First-principles data

1. gas-phase reaction WOCl → WO + Cl: CCSD(T)//PBE0-D3(BJ) (remark: spin-orbit coupling is treated only roughly; a ground state's spin is unsure) molar enthalpy of reaction at 298 K 423.3 kJ/mol
2. S⁻ production by DEA to gas-phase WS₂ with WS as the neutral fragment: ωB97M-V//ωB97X-D3(BJ) (remark: not checked against measurements; a ground state's spin is unsure) thermochemical threshold Eth(0 K) 2.87 eV
3. one extra Li atom in porous carbon-doped silicon oxide (SiCOH) with two methyl groups for each three Si, net charge 0, mean of per-cell minimum-energy sites: r2SCAN+rVV10 on r2SCAN geometries (remark: not checked against measurements; the glass is a bond-switching model) solution energy with respect to elemental bulk Li 0.91 eV, E_sol vs. isolated Li atom -0.71 eV
4. gas-phase dissociative ionization e⁻ + WO2(NMe2)2 → WO2(NMe2) + NMe2⁺ + 2 e⁻: B2GP-PLYP-D3(BJ)//ωB97X-D3(BJ) (remark: not checked against measurements; a ground state's spin is unsure; the ion is taken intact, though it has a lower isomer) thermochemical threshold Eth(0 K) 12.81 eV